Crystal  Space group  System  Theory  Result  measured
RaMnTeO6  P312  -  revTPSS  calculated widest gap near the Fermi level 1.526 eV; calculated gap between filled and empty levels 1.526 eV  -
Cs2PbSn2Te4  C2/m, monoclinic  point defect Sn_Te⁰ (5-fold site), periodic cell with 27 atoms  HSE12  calculated widest gap near the Fermi level 0.471 eV; calculated gap between filled and empty levels 0.471 eV; net spin moment of the cell 2 μB; largest spin moment on one atom 0.519 μB  -
YLF (LiYF4)  -  -  HSE06  calculated widest gap near the Fermi level 10.29 eV; calculated gap between filled and empty levels 10.29 eV  band gap 10.5 eV
LaZnSbO  R-3m, rhombohedral  point defect V_O⁰, periodic cell with 32 atoms  SOGGA11-X  calculated widest gap near the Fermi level 1.846 eV; calculated gap between filled and empty levels 1.846 eV  -